Calculated properties

r²SCAN + transition-state theory with r²SCAN vibrations predicts that Si surface vacancy on WSi₂(101) (C11b, Si-terminated) (most stable bulk-truncated termination) (remark: this method missed its lab check on pure metals' adatoms; this ideal face wouldn't be stable in equilibrium) has a log10 of the defect's own diffusion coefficient in cm²/s at 300 °C (along [010]) of -11.3. r²SCAN + transition-state theory with r²SCAN vibrations gives a single lanthanum atom adsorbed on the silicon-terminated (101) face of LaSi₂ in the ThSi₂ structure (most stable of the surface-atom displacements tried in the original surface cell) (remark: this method missed its lab check on pure metals' adatoms; its lowest form is La on Si's site plus Si adatom; a lower path may exist; uses lower magnetic states in which it wasn't relaxed; this form of the face wouldn't be stable in equilibrium) a log10 of the defect's own diffusion coefficient in cm²/s at 300 °C (across [010]) of -12.1, a log10 of the surface mass-transport diffusivity δD in cm³/s at 100 °C (across [010], stoichiometric crystal) of -41.0, a log10 of the surface mass-transport diffusivity δD in cm³/s at 300 °C (across [010], stoichiometric crystal) of -30.1 and a log10 of the surface mass-transport diffusivity δD in cm³/s at 400 °C (across [010], stoichiometric crystal) of -27.1. PBEsol + transition-state theory with r²SCAN vibrations gives interstitial rhenium (Reᵢ) in ReAl₆ [Cmcm, no. 63] (remark: the same calculation in r2SCAN missed its lab check on diffusion in compounds; a lower path may exist) a log10 of the defect's own diffusion coefficient in cm²/s at 300 °C (along a) of -13.9. r²SCAN + transition-state theory with r²SCAN vibrations gives the Si vacancy on Si-terminated MnP-type PdSi(001) (ideal cut, lowest-energy termination) (remark: this method missed its lab check on pure metals' adatoms; its lowest form is 2 × Si vacancy plus Si adatom; a lower path may exist; a lower form of the defect may exist; may depend on the cell's size; may not be converged with the cell's size; this ideal face wouldn't be stable in equilibrium) a log10 of the defect's own diffusion coefficient in cm²/s at 300 °C (across [010]) of -11.3. RPBE + transition-state theory with r²SCAN vibrations gives the molybdenum adatom on the silicon-terminated (101) face of MoSi₂ in the C11b structure (most stable bulk-truncated termination) (remark: the same calculation in r2SCAN missed its lab check on pure metals' adatoms; a lower path may exist; this ideal face wouldn't be stable in equilibrium) a log10 of the defect's own diffusion coefficient in cm²/s at 300 °C (across [010]) of -14.9.